{"formula": "Se vacancy with added 2 F near the interface of amorphous HfO2 on monolayer WSe2", "case": "1.6 Å from interface 1 in monolayer WSe2", "xc": "r²SCAN+rVV10", "remark": "one site in one model; not checked against measurements", "binding energy of 2 F relative to free atoms (positive = bound), in charge state 0 before and after [eV]": 9.97, "binding energy of 2 F relative to free atoms (positive = bound), in charge state -1 before and after [eV]": 10.04, "binding energy of 2 F relative to free atoms (positive = bound), in charge state -2 before and after [eV]": 10.11, "binding energy (positive if bound) relative to 2 free F atoms (Fermi level at the VBM of monolayer WSe2) [eV]": 9.97, "binding energy (positive if bound) relative to 2 free F atoms (Fermi level at mid-gap of monolayer WSe2) [eV]": 9.97, "binding energy (positive if bound) relative to 2 free F atoms (Fermi level at the CBM of monolayer WSe2) [eV]": 10.06}
{"formula": "O vacancy with 2 added F atoms near the amorphous HfO2/amorphous In3GaZn2O8 interface", "case": "6.4 Å from interface 1 on the amorphous In3GaZn2O8 side", "xc": "DFT-r2SCAN", "remark": "one site in one model; a lower structure may be missing; not checked against measurements", "total detachment energy of 2 F to free atoms, Fermi level at the valence band edge of amorphous In3GaZn2O8 [eV]": 5.27, "binding energy of 2 F relative to free atoms (positive = bound), with the Fermi level at midgap of amorphous In3GaZn2O8 [eV]": 6.45, "total binding energy with respect to 2 isolated F atoms (positive = stable), Fermi level at the a-In3GaZn2O8 conduction band edge [eV]": 7.63}
{"formula": "an O vacancy with added 2 F near the interface of amorphous SiO2 on amorphous InGaZnO4 (model 2)", "case": "1.7 Å into the amorphous SiO2 from interface 1", "xc": "DFT-HSE06", "remark": "one site in one model; not checked against measurements", "binding energy of 2 F relative to free atoms (positive = bound), in charge state 0 before and after [eV]": 11.52, "total binding energy with respect to 2 isolated F atoms (positive = stable), Fermi level at the a-InGaZnO4 conduction band edge [eV]": 11.52}
{"formula": "a regular Si-Si bond with added 2 F near the interface of SiO2 on Si(001) (model 3)", "case": "1.6 Å into the Si from interface 1", "xc": "DFT-HSE06", "remark": "one site in one model; not checked against measurements", "binding energy of 2 F relative to free atoms (positive = bound), in charge state 0 before and after [eV]": 9.19, "binding energy (positive if bound) relative to 2 free F atoms (Fermi level at the VBM of Si) [eV]": 9.19, "binding energy (positive if bound) relative to 2 free F atoms (Fermi level at mid-gap of Si) [eV]": 9.19, "binding energy (positive if bound) relative to 2 free F atoms (Fermi level at the CBM of Si) [eV]": 9.19}
{"formula": "O vacancy with added 2 F near the interface of Al2O3 on GaN(0001)", "case": "0.8 Å into amorphous Al2O3 from interface 1 (Ga face, (0001), of GaN)", "xc": "HISS", "remark": "one site in one model; not checked against measurements", "binding energy of 2 F relative to free atoms (positive = bound), in charge state 0 before and after [eV]": 10.79, "binding energy (positive if bound) relative to 2 free F atoms (Fermi level at the CBM of GaN) [eV]": 10.79}
{"formula": "oxygen vacancy with 2 incorporated fluorine atoms near the interface of monoclinic HfO2(001) on amorphous SiO2", "case": "within monoclinic HfO2, 0.2 Å away from interface no. 1", "xc": "DFT-HSE06", "remark": "one site in one model; includes a wider rearrangement of the stack; not checked against measurements", "binding energy of 2 F relative to free atoms (positive = bound), in charge state 0 before and after [eV]": 10.98, "binding energy of 2 F relative to free atoms (positive = bound), in charge state -1 before and after [eV]": 10.83, "binding energy of 2 F relative to free atoms (positive = bound), in charge state -2 before and after [eV]": 11.28, "binding energy (positive if bound) relative to 2 free F atoms (Fermi level at the CBM of monoclinic HfO2) [eV]": 11.28}
{"formula": "O vacancy with 2 added F atoms near the amorphous Al2O3/amorphous In3GaZn2O8 interface", "case": "0.4 Å from interface 1 on the amorphous Al2O3 side", "xc": "HISS", "remark": "one site in one model; a lower structure may be missing; not checked against measurements", "total detachment energy of 2 F to free atoms, Fermi level at the valence band edge of amorphous In3GaZn2O8 [eV]": 2.40, "binding energy of 2 F relative to free atoms (positive = bound), with the Fermi level at midgap of amorphous In3GaZn2O8 [eV]": 5.58, "total binding energy with respect to 2 isolated F atoms (positive = stable), Fermi level at the a-In3GaZn2O8 conduction band edge [eV]": 8.77}
{"formula": "an O vacancy with added 2 F near the interface of amorphous HfO2 on amorphous InGaZnO4", "case": "6.3 Å into the amorphous InGaZnO4 from interface 1", "xc": "DFT-HSE06", "remark": "one site in one model; includes a wider rearrangement of the stack; not checked against measurements", "binding energy of 2 F relative to free atoms (positive = bound), in charge state 0 before and after [eV]": 8.64, "total binding energy with respect to 2 isolated F atoms (positive = stable), Fermi level at the a-InGaZnO4 conduction band edge [eV]": 8.64}
{"formula": "O vacancy with 2 added F atoms near the amorphous Al2O3/amorphous InGaZnO4 interface", "case": "1.4 Å from interface 2 on the amorphous Al2O3 side", "xc": "DFT-HSE06", "remark": "one site in one model; not checked against measurements", "binding energy of 2 F relative to free atoms (positive = bound), in charge state 0 before and after [eV]": 11.35}
{"formula": "O vacancy with added 2 F near the interface of Si4O5N2 on Si(001)", "case": "0.3 Å from interface 1 on the amorphous Si4O5N2 side", "xc": "DFT-HSE06", "remark": "one site in one model; not checked against measurements", "binding energy of 2 F relative to free atoms (positive = bound), in charge state 0 before and after [eV]": 9.79, "binding energy (positive if bound) relative to 2 free F atoms (Fermi level at the VBM of Si) [eV]": 9.79, "binding energy (positive if bound) relative to 2 free F atoms (Fermi level at mid-gap of Si) [eV]": 9.79, "binding energy (positive if bound) relative to 2 free F atoms (Fermi level at the CBM of Si) [eV]": 9.79}
{"formula": "O vacancy with added 2 F near the interface of orthorhombic Hf0.5Zr0.5O2(100) on amorphous SiO2", "case": "orthorhombic Hf0.5Zr0.5O2 side, distance to interface 1 = 0.3 Å", "xc": "DFT-HSE06", "remark": "one site in one model; the defect moves or rebonds away from this site; not checked against measurements", "binding energy of 2 F relative to free atoms (positive = bound), in charge state +2 before and after [eV]": 4.90, "binding energy (positive if bound) relative to 2 free F atoms (Fermi level at the VBM of orthorhombic Hf0.5Zr0.5O2) [eV]": 4.90}
{"formula": "regular C-C bond with added 2 F near the interface of SiO2 on the polar faces of 4H-SiC (model 4)", "case": "d = 1.1 Å into 4H-SiC, interface 1: SiO2/Si-face 4H-SiC(0001)", "xc": "DFT-HSE06", "remark": "one site in one model; the passivant doesn't stay bonded at the defect; not checked against measurements", "binding energy of 2 F relative to free atoms (positive = bound), in charge state -2 before and after [eV]": 9.04, "binding energy (positive if bound) relative to 2 free F atoms (Fermi level at the CBM of 4H-SiC) [eV]": 7.25}
{"formula": "an O vacancy with added 2 F near the interface of amorphous HfO2 on amorphous In2O3", "case": "1.3 Å into the amorphous In2O3 from interface 1", "xc": "DFT-HSE06", "remark": "one site in one model; not checked against measurements", "binding energy of 2 F relative to free atoms (positive = bound), in charge state 0 before and after [eV]": 9.90}
{"formula": "O vacancy with 2 added F atoms near the amorphous HfO2/amorphous InGaZn4O7 interface", "case": "0.9 Å from interface 2 on the amorphous InGaZn4O7 side", "xc": "DFT-HSE06", "remark": "one site in one model; a nearby site is lower; a lower state of another sort isn't counted; a lower structure may be missing; not checked against measurements", "total detachment energy of 2 F to free atoms, Fermi level at the valence band edge of amorphous InGaZn4O7 [eV]": 6.00, "binding energy of 2 F relative to free atoms (positive = bound), with the Fermi level at midgap of amorphous InGaZn4O7 [eV]": 8.48}
{"formula": "O vacancy with added 2 F near the interface of amorphous Al2O3 on β-Ga2O3(-201)", "case": "1.1 Å from interface 1 on the amorphous Al2O3 side", "xc": "HISS", "remark": "one site in one model; a lower structure may be missing; not checked against measurements", "binding energy (positive if bound) relative to 2 free F atoms (Fermi level at the VBM of β-Ga2O3) [eV]": 3.02, "binding energy (positive if bound) relative to 2 free F atoms (Fermi level at mid-gap of β-Ga2O3) [eV]": 8.38}
{"formula": "S vacancy with added 2 F near the interface of amorphous SiO2 on monolayer MoS2", "case": "1.5 Å from interface 1 in monolayer MoS2", "xc": "HSE06+D3(BJ)", "remark": "one site in one model; includes a wider rearrangement of the stack; a broken-symmetry spin state; the defect moves or rebonds away from this site; not checked against measurements", "binding energy of 2 F relative to free atoms (positive = bound), in charge state -1 before and after [eV]": 7.53, "binding energy (positive if bound) relative to 2 free F atoms (Fermi level at the CBM of monolayer MoS2) [eV]": 7.53}